First-principles data

compound	symmetry	system	functional	remark	⁹¹Zr dipolar hyperfine term T (A∥ = a$_{iso}$ + 2T) [MHz]
monoclinic zirconium dioxide	-	substitutional Cl impurity at the O site next to a substitutional Sc impurity at the Zr site, charge -1, spin 1/2, on the O site with 3 Zr at a mean 2.09 Å, about C1 symmetry, nucleus: Zr with 7 O at 2.05 to 2.30 Å, 5.6 Å from the atom with the most spin	DD-PBE0 on HSE06 geometries	hardly checked against measurements for such a metal; the orbital term is left out, and may be large; the isotropic part lacks core polarization	0.36
α-quartz silica	P3$_2$21, #154	substitutional Al impurity at the Si site next to a substitutional Zr impurity at the Si site, charge 0, spin 1/2, about C1 symmetry, nucleus: Zr with 4 O at 1.90 to 2.03 Å, part of the defect, 2.03 Å from the atom with the most spin	PBEsol on HSE06 geometries	HSE06, which gave the structure, may spread the hole too far; the isotropic part lacks core polarization	-6.15